Calculated properties

| formula | space group | method | remark | energy of mixing from SrSe2 and SrTe2 in the C2/c structure [meV/atom] |
|---|---|---|---|---|
| ordered SrTe0.75Se1.25 | P1 | r2SCAN+D3(BJ) | doubtful: it includes the strain energy of another functional's geometry | 17.95 |